{"formula": "(CH3)3CNH2 adsorbed on the Si-terminated Mo3Si(110) surface", "xc": "r2SCAN+rVV10//rev-vdW-DF2", "remark": "the same calculation in rev-vdW-DF2 missed its lab check", "adsorption energy (negative values indicate binding) [eV]": -1.32, "formation energy E_f with respect to gaseous CH4, NH3 and H2 [eV]": 1.61}
{"formula": "the gas-phase ion-pair formation e⁻ + SnCl3(OSiMe3) → SnCl2(OSiMe3)⁺ (rearranged) + Cl⁻ + e⁻", "xc": "ωB97M-V//ωB97X-D3(BJ)", "remark": "not checked against measurements", "E_th (thermochemical, 0 K) [eV]": 6.75}
{"formula": "C", "sg": "Fd-3m", "case": "P on C's site", "xc": "DD-RSH-CAM", "remark": "this method missed its lab check on levels", "zero-phonon transition energy for hole capture by the q = 0 defect [eV]": 4.78, "d_FC (hole capture, initial charge state 0) [eV]": 0.08, "emission maximum assuming radiative hole capture by a center of charge 0 [eV]": 4.70, "luminescence band width at room temperature for capture of a hole by the defect with charge 0 [eV]": 0.15}
{"formula": "amorphous phase of Al2O3", "case": "one Ne atom, at one cell's bottleneck, in a ring of 5 Al and 5 O atoms, centred 1.82 Å from the nearest atom of the undisturbed glass, closest contact Ne to Al 2.01 Å", "xc": "rev-vdW-DF2 on r2SCAN+rVV10 geometries", "remark": "not checked against measurements; a learned potential made the glass", "percolation barrier for permeation through the glass, measured from the free gas [eV]": 2.86, "E_TS − E_min for diffusion (TS: highest point of the easiest path through the glass, min: lowest-energy site) [eV]": 2.60}
{"formula": "InGaZnO4", "sg": "P2/m, #10", "case": "Al_Zn–O_i complex, Ga and Zn ordered in rows, charge +1, on the O site with 2 Ga at 1.89 to 1.90 Å and 2 Zn at 1.99 to 2.34 Å", "xc": "r2SCAN meta-GGA", "q_Bader(Ga) for one atom 3.4 Å from the defect center [e]": 1.93, "q_Bader(O) for one atom 3.4 Å from the defect center [e]": -1.29, "q_Bader(O) for one atom 3.6 Å from the defect center [e]": -1.29, "q_Bader(O) for one atom 4.0 Å from the defect center [e]": -1.30}
{"formula": "gaseous Si2Me6⁺", "case": "doublet, cation of: hexamethyldisilane", "xc": "ωB97X-D3(BJ)", "zero-point energy [eV]": 6.065}
{"formula": "Sc", "sg": "P63/mmc, #194", "case": "glide on (10-11) with slip vector 1/3[-12-10]", "xc": "LDA on r2SCAN geometries", "remark": "not checked against measurements", "γ_us (normal relaxation only) [mJ/m²]": 537}
{"formula": "O diffusion in bulk hcp Ru", "xc": "DFT (PBEsol)", "remark": "the same calculation in r2SCAN missed its lab check", "sum of migration energy and any defect formation energy [eV]": 1.04}